Computed values

According to DFT-r2SCAN, ThCr2Si2-type BaPd2As2 has a formation energy from the elements of -0.84 eV per atom.
At the DFT-PBE level, Mg4S2SeTe in R3m shows a hole effective mass mh* harmonically averaged over directions of 0.469 m_0.